In the lab, ZrO2 (P21/c) shows a formation enthalpy of -258.2 kcal/mol (baddeleyite). r²SCAN+rVV10 gives monoclinic zirconium oxide in No. 14 (remark: doubtful: it includes the strain energy of another functional's geometry) a formation energy of -3.86 eV/atom.
MACE-MPA-0 (machine-learned potential) gives ordered GaP<sub>0.5</sub>As<sub>0.5</sub> in No. 6 a formation energy of -0.39 eV/atom.
SevenNet-l3i5 (machine-learned potential) predicts that BiSb<sub>5</sub>Ni<sub>6</sub> in No. 155 has a formation energy of -0.24 eV/atom.
MACE-MPA-0 (machine-learned potential) gives IrCo<sub>5</sub> in No. 65 a formation energy of 0.04 eV/atom.
PBEsol gives YScInN<sub>3</sub> in No. 44 (remark: doubtful: it includes the strain energy of another functional's geometry) a formation energy of -1.44 eV/atom.
r²SCAN predicts that Zn5S3Se2 in R3m (remark: doubtful: it includes the strain energy of another functional's geometry) has a formation energy of -0.92 eV/atom.
AM05 predicts that aluminium tantalate in No. 60 (remark: doubtful: it includes the strain energy of another functional's geometry) has a formation energy of -2.93 eV/atom.
optB86b-vdW predicts that Ga<sub>2</sub>GeSiO<sub>7</sub> in No. 8 (remark: doubtful: it includes the strain energy of another functional's geometry) has a formation energy of -2.16 eV/atom.